Computed values

When NaIn₂SbN₄ (Pmn2₁) is calculated with r2SCAN+rVV10, the bulk modulus K is 113 GPa.
When HfTiN (Cmmm) is calculated with r²SCAN, the bulk modulus K is 208 GPa.
When Hg₂Nb₉N₈ (R3m) is calculated with r²SCAN, the magnetic moment per atom is 0.0 μ_B/atom.
When Sr₂Ti₆N₉ (P-31m) is calculated with r²SCAN, the magnetic moment per atom is 0.0 μ_B/atom.
We ran r²SCAN on Cs₃Ge₁₃Si₄(100) surface (Fd-3m) and found that its vacuum work function is 3.3 eV.
We ran HSE on Zr₃Sn₇O₂₀ (P2/c) and found that its calculated Eg is 4.1 eV.
When RbCr₂Te₄ (R-3m) is calculated with r2SCAN+D4, the volume per atom is 29 Å³ per atom.
When La₂Pt₆Si (P-3m1) is calculated with r²SCAN, the density is 14.53 g cm⁻³, the energy above the convex hull of competing phases is 42 meV/atom, the energy of cohesion is 6.26 eV atom⁻¹ and the Fermi-level density of states is 0.36 per eV per atom.
When BeGa₂₃Nb₅PO₄₈ (Cm) is calculated with r2SCANh, the calculated Eg is 1.3 eV.
When Ni₂Cr₃O₁₂ (P2₁/c) is calculated with HSE, the calculated smallest valence-to-conduction band separation at the same k-point is 2.04 eV.
We ran r²SCAN on Cd₄SeS₃ (R-3m) and found that its E_form is -0.7 eV atom⁻¹.
When CaGaF5 (C2/c) is calculated with r2SCAN+rVV10, the magnetic moment per atom is 0.0 μ_B/atom.